| Compound | System | Functional | Remark | Result |
|---|---|---|---|---|
| HNEt2 adsorbed on bare NiAl(110) | coverage 1.08 × 10¹⁴ cm⁻², molecular state | r²SCAN+rVV10 | - | min. d(N–Al), adsorbate N to surface Al 2.11 angstrom; largest-magnitude change in C-N bond length on adsorption (signed) 0.038 angstrom; largest-magnitude change in C-H bond length on adsorption (signed) -0.014 angstrom |
| Mo(NMe2)4 adsorbed on amorphous Al2O3 with 7.2 OH per nm² | coverage 0.90 × 10¹⁴ cm⁻², molecular state | r²SCAN+rVV10 | one small patch, and a learned potential made the glass; the surface is metastable, as it has a lower form; at best metastable, as a reacted form is lower in r2SCAN+rVV10 | min. d(N–Al), adsorbate N to surface Al 1.99 angstrom; closest H···N hydrogen-bonding contact, surface O-H as donor 2.13 angstrom; largest-magnitude change in Mo-N bond length on adsorption (signed) 0.235 angstrom; largest-magnitude change in C-N bond length on adsorption (signed) 0.026 angstrom |